Computed values

- hexagonal boron nitride, complex formed by an O-for-N substitution and a Si-for-B substitution (O(N)–Si(B)), at the measured lattice, charge +1, spin 1/2, about Cs symmetry, nucleus: Si with 2 N at 1.68 Å and 1 O at 1.75 Å, part of the defect and with the most spin: PBEsol on HSE06 geometries local spin population from Voronoi analysis 0.549 electrons
- outdiffusion of atomic hydrogen at the aluminum/ruthenium-terminated RuAl(110) surface, 8 H adatoms per cell (10.5 per nm²), the least tightly bound one going from its lowest-energy absorbed state 2.15–4.3 Å deep to the lowest-energy one up to 2.15 Å deep, the rest staying on the surface: r²SCAN+rVV10 on rescaled rev-vdW-DF2 geometries (remark: not checked against measurements; the slab may have a lower magnetic state) overall activation barrier Ea (not ZPE-corrected) 0.20 eV
- ScAl (Pm-3m), Co diffusion via vacancies, Al sublattice, paired with V_Al, rich limits at the elemental references or the onset of spontaneous vacancy formation, other compounds not considered: RPBE on r²SCAN geometries (remark: the same calculation in r2SCAN missed its lab check; the whole cell distorts, so it may depend on the cell's size; an upper bound; diffusion in real samples may be far faster) Q with thermal equilibrium vacancies (Sc-rich limit) 2.65 eV, Q with thermal equilibrium vacancies (Al-rich limit) 3.51 eV
- β-gallia, complex formed by a Mg-for-Ga substitution and a Si-for-Ga substitution (Mg(Ga)–Si(Ga)), charge 0, at a 6-fold site of Ga and a 4-fold site of Ga, C1 symmetry, local vibrational mode: the 4th highest of 4, mostly of atoms other than the defect's Si: r²SCAN (remark: its lab check passed, but had no case like this; may lie within the host's longitudinal optical band) wave number within the harmonic approximation 828 cm^-1, harmonic wavenumber for ²⁸Si → ³⁰Si isotopic substitution at the Si atom of the defect 825 cm^-1
- the reaction CoH(PF3)4(g) + 1/2 H2O2(g) → Co(s) + 4 PF3(g) + H2O(g): ωB97M-V with measured sublimation enthalpies (remark: this method missed its lab check) ΔrH(298 K) -1.01 eV
- polar orthorhombic (Pca21) ZrO2 with Sc on 12.5% of the cation sites and W on 6.25% of the cation sites, stress-free, one quasi-random Zr26Sc4W2O64 cell, single domain, axis 1 the long one and 3 along the polarization as counted from fluorite: HSE (remark: not checked against measurements) elastic stiffness C11 272 GPa, elastic stiffness C22 364 GPa, elastic stiffness C33 370 GPa, elastic stiffness C23 113 GPa, elastic stiffness C13 66 GPa, elastic stiffness C12 96 GPa
- vanadium on Mo's site beside O on Te's site in free-standing monolayer 2H-MoTe2: r²SCAN+rVV10 (remark: the carrier is lower when delocalised; such values missed their lab check) (1+/0) charge transition level above the VBM -0.26 eV, donor ionization energy (1+/0) 1.44 eV, ε(+1/0) − E_vac -5.34 eV
- single Xe atom on suspended graphene containing a hexavacancy (one C6 ring removed), permeation TS: r²SCAN+rVV10 host-sheet strain energy E_strain 0.01 eV, total spin moment Ms 0.00 Bohr magnetons, maximum magnitude of an atomic moment opposed to the main moment, PAW-sphere integrated 0.57 Bohr magnetons, maximum atomic magnetic moment, absolute value integrated over the PAW sphere 0.57 Bohr magnetons
- HfF4(100) slab, ligand transfer F* + AlH(CH3)2 → H* + AlF(CH3)2, which hands H to a top Hf atom (originally bonded to 6 F), 1.52 nm² surface cell: rev-vdW-DF2//r²SCAN+rVV10 (remark: r2SCAN+rVV10 missed its lab check on barriers; a higher saddle may lie on the way; a lower path may exist) intrinsic barrier from the adsorbed state 0.54 eV, apparent activation barrier relative to the separated reactants -1.03 eV, reverse barrier from the adsorbed products 0.25 eV, overall energy barrier, desorption included (largest energy rise from any state to any later state) 2.03 eV
- Ir(111) surface with a 1/4 ML (2×2) oxygen overlayer in fcc hollow sites, N atom (bonded to 2 C and Al; one of 3 alike) of intact adsorbed Al(NMe2)3, adsorbed at a surface density of 0.98 × 10¹⁴ per cm²: r²SCAN ΔSCF on r²SCAN+rVV10 geometries (remark: its lab check passed, but had no case like this) N 1s core-level binding energy (CLBE, Fermi-level reference, aligned to one measured peak) 397.69 eV
- sinoite (disilicon dinitride oxide), complex formed by a B-for-Si substitution and a B-for-Si substitution (B(Si)–B(Si)), lowest-energy configuration for each charge state: HSE (remark: the pair may not be bound; not checked against measurements) lowest eigenvalue of the elastic dipole tensor in charge state -2, with the Fermi level at the VBM (positive for lattice expansion) -14.3 eV, intermediate principal double-force moment of the defect (elastic dipole, positive = expansive), charge -2, Fermi level at the top of the valence band -11.8 eV, maximum eigenvalue of the elastic dipole tensor Pij for q = -2 and EF = E_VBM (positive = expansive) -10.5 eV
- ordered Mg0.5Zn0.5Se (P-4m2), B interstitial defect (B(i)), chemically ordered alloy: r²SCAN+rVV10 (remark: the spin is unsure; a lower state may be missing) unpaired-electron count n_unp at a net charge of +3 0.0, unpaired-electron count n_unp at a net charge of +1 0.0, unpaired-electron count n_unp at a net charge of 0 1, unpaired-electron count n_unp at a net charge of -1 0.0, local magnetic moment on the B atom in charge state 0, within its PAW sphere 0.20 Bohr magnetons
- hydroxylated monoclinic ZrO2(-111), with 2.3 terminal OH, 2.3 bridging OH and 2.3 H2O per nm², reaction O-H* + AlCl3 → O-AlCl2* + HCl (first ligand exchange), 1.33 nm² cell: r²SCAN+rVV10 (remark: not checked against measurements; includes a rearrangement of the surface) binding energy of the reactant to the surface (negative if bound) -3.46 eV
- α-cristobalite SiO2(101) with 4.9 single silanols per nm², Ga atom (in C4H10GaO3; bonded to 2 C, and to O of the surface) of the adsorbed product of the step O-GaEt2* + O3 → O-GaEt(CH2CH2-OOOH)* (earlier: GaEt3 binds at O-H and loses Et as C2H6), coverage 0.61 per nm²: r²SCAN ΔSCF on r²SCAN+rVV10 geometries (remark: its lab check passed, but had no case like this; its calibration, in a metal, may not carry over; the product may have lower forms) Ga 2p3/2 core-level binding energy (CLBE, from the surface's pre-adsorption vacuum level, aligned to one measured peak) 1122.90 eV
- C (carbon) (Fd-3m), complex formed by substitutional Ge and substitutional S (Ge(C)–S(C)), spin-1/2 center with charge -1, near-Cs symmetry: HSE total carbon spin population 0.72 electrons, total germanium spin population 0.01 electrons, total sulfur spin population 0.27 electrons
- HfSi2 (hafnium disilicide) (Cmcm), free-standing [100] NW (diameter 1.3 nm), 30-atom Hf10Si20 repeat unit, axial transport at 300 K, atomic-sphere projection: r²SCAN (remark: partly reconstructed from the ideal cut) ballistic conductance projected onto the under-coordinated atoms, normalised to the total 70.0 %
- extra oxygen atom in an interstitial position near the boundary between HfO2 (amorphous) and WS2 (monolayer), 0.1 Å into the monolayer WS2 from interface 1, bonded to 1 S at charge 0, bonded to 1 H + 1 Hf at charge -2: HISS (remark: one site in one model; a metastable level in HSE06; its depth differs with its charge; the same calculation in HSE06 missed its lab check) ε(0/-1) − E_VBM (monolayer WS2) 2.12 eV
- adsorbate-free Cu(110) surface, ordered monolayer of the amine C6H7N (R-NH2 → RNH2*, R = phenyl): r²SCAN+rVV10 on rev-vdW-DF2 geometries (remark: this kind of calculation missed its lab check) SAM packing density with the lowest energy per adsorbate (3.19 vs 3.72 vs 4.46) 3.19 molecules/nm²
- 4H-carborundum, Ca-for-C substitution (Ca(C)), 4H phase, off-center Ca_C(h) in the +2 charge state: r²SCAN (remark: rough, as its electronic state depends on the k-points) minimum principal value of the onsite force-constant tensor Φii of the calcium atom 5.7 eV/Å², Ca self-force constant in the principal direction of intermediate stiffness 14.3 eV/Å², on-site force constant of Ca along the stiffest direction 22.8 eV/Å²
- SrF2(111) slab, reaction Sr* + 2 F* + PMe3(g) → Sr vacancy + SrF2(PMe3)(g) at a top Sr atom (originally bonded to 7 F), 1.29 nm² surface cell: RPBE//r²SCAN+rVV10 (remark: not checked against measurements) overall reaction energy per atom removed 4.53 eV
- Cr monomer at a close-packed step on Au(100): GGA-PBEsol (remark: the same calculation in r2SCAN+rVV10 missed its lab check on barriers) Ed on the upper terrace (hop mechanism) 0.787 eV, Ea for hopping along the step foot 0.500 eV, step-down diffusion barrier via the hopping mechanism, relative to the upper-edge site 1.013 eV, EES (hopping), descent saddle relative to terrace saddle 0.252 eV, energy barrier for an adatom at the upper step edge to descend by exchange with a step-edge atom 0.370 eV, additional step-edge barrier for exchange descent, taken as descent saddle energy minus terrace saddle energy -0.391 eV
- gaseous gallium tribromide (GaBr3), Br atom (bonded to Ga; one of 3 alike), isolated, in vacuum: all-electron r²SCAN ΔSCF on r²SCAN+rVV10 geometries (remark: its lab check passed, but lacked some of these elements) Br 3d5/2 binding energy minus that of Br bonded to H in gaseous HBr -0.97 eV
- aqueous conversion of [GaF3(OH)(H2O)]⁻ (trigonal bipyramidal, singlet) to [GaF3(OH)(H2O)2]⁻ (octahedral, singlet), water in the balanced reaction taken as liquid: r²SCAN-D4/SMD//B3LYP-D4 with no outer waters (remark: not checked against measurements) ΔG⦵ at 25 °C 19.6 kJ mol⁻¹
- GaN (gallium(III) nitride) (P63mc), ordered Si-for-Ga substitution (1 per 8 Ga sites), wurtzite, charge-neutral Ga7SiN8 supercell, space group P3m1, uniaxial tension along [0001], other stress components relaxed: r²SCAN [2-1-10] lateral strain at a longitudinal tensile strain of 12.5% -2.0 %, [2-1-10] lateral strain at a longitudinal tensile strain of 13.1% -2.0 %, [2-1-10] lateral strain at a longitudinal tensile strain of 13.8% -2.1 %, [2-1-10] lateral strain at a longitudinal tensile strain of 15% -2.0 %